Calculated properties

| Formula | Symmetry | System | Functional | Remark | Result |
|---|---|---|---|---|---|
| interstitial carbon at an asymmetric 64° grain boundary in hexagonal close-packed ruthenium, boundary planes (8 -9 1 12)/(3 2 -5 -18) | - | MLFF-screened site, rank 44 out of 106 counting from the most stable, areal solute concentration 0.8 atoms/nm² | RPBE | not checked against measurements | solute segregation energy with respect to the most stable solute site in bulk Ru (negative for attraction) -0.60 eV |
| gallium nitride | - | As on the N site (As_N), neutral defects, 1 × 10²⁰ cm⁻³, 300 K, RTA | HSE06 (partly with r²SCAN force constants) + T-matrix and Boltzmann transport | the same calculation in r2SCAN missed its lab check | cut-off frequency below which phonon modes account for 50% of the lattice heat conduction 2.1 THz; phonon MFP at 50% thermal conductivity accumulation 840 nm |
| Rh on free-standing 1L h-BN with a V_B whose 3 under-coordinated rim atoms are replaced by O | - | - | HSE06+rVV10 on r²SCAN+rVV10 geometries | not checked against measurements | energy barrier for passing through the monolayer from its lowest-energy site 1.96 eV |
| scandium trialuminide | Pm-3m, No. 221 | F interstitial (F_i), most stable configuration, F chemical potential from HF (reactant) and H2 (product) | r²SCAN+rVV10 on rescaled r²SCAN geometries | not checked against measurements | E_sol (no ZPE) 0.66 eV; solution energy including r2SCAN zero-point energy 0.59 eV |
| prereactive complex in the gas-phase abstraction reaction of PtCl2(CO)2 with CH3 forming PtCl(CO)2 and CH3Cl | - | total electron spin 1/2 | r²SCAN-D4//ωB97X-D3(BJ) | not checked against measurements; strong spin-orbit coupling is left out | enthalpy at 298 K with respect to the infinitely separated reactants -12.2 kJ/mol |
| native oxide of tungsten, modeled as amorphous WO3 with 4.1 OH per nm² | - | tetrakis(dimethylamido)hafnium adsorbed on a full inhibitor layer of bis(dimethylamino)dimethylsilane (bound by SiMe2(NMe2)2 + 2 H* → SiC4H13N* + C2H7N; 2.0 per nm²), 1.46 nm² supercell | r²SCAN+rVV10 | one patch of a glass that a learned potential made | shortest distance from the molecule's H to the surface's O 2.44 Å; z(Hf, precursor) − z(top heavy atom, undisturbed layer) 2.8 Å; total Bader charge of the adsorbed molecule 0.01 e |
| bare W(100) slab | - | one impact of a neutral 15 eV He atom, θ = 0° from the surface normal, impact parameter b = 0.53 Å (W, top layer) and 1.73 Å (W, depth 1.5 Å), T_slab = 0 K, depth = 0 at the topmost host atom, negative above | r²SCAN molecular dynamics | one trajectory, not a mean | kinetic energy carried by the projectile 14.3 fs into the trajectory 12.61 eV; kinetic energy carried by the projectile 16.9 fs into the trajectory 13.26 eV; kinetic energy carried by the projectile 22 fs into the trajectory 13.92 eV; kinetic energy carried by the projectile 24.5 fs into the trajectory 14.09 eV; kinetic energy carried by the projectile 27 fs into the trajectory 14.17 eV; kinetic energy carried by the projectile 32 fs into the trajectory 14.22 eV |
| niobium arsenide | I4_1md, No. 109 | unsupported 1.77-nm-thick nanosheet with (001) faces, made, 12-atomic-layer slab, asymmetric termination, ordered O adsorption on the Nb-terminated top side at a coverage of 8.3 × 10¹⁴ atoms/cm² | PBEsol on rescaled r²SCAN geometries | this method missed its lab check on elements' work functions | average work function of the top and bottom surfaces 5.16 eV |